Computed values

At the r²SCAN+rVV10 level, a LiRh₄In₅(121) slab (P4/m) shows a specific surface energy of 1.3 J m-2.
At the r²SCAN+rVV10 level, a (001)-oriented surface of Bi₂O(SeO₃)(SeO₄) (C2/c) shows an ionisation potential from a semi-local functional of 8.82 eV and a semi-local DFT electron affinity (EA) of 5.57 eV.
At the r²SCAN level, Mo₃IrC₂ (P6̄m2) shows an average volume per atom of 12 A^3/atom.
According to HSE, LuTeBr (Pmmn) has a theoretical band gap of 2.2 eV.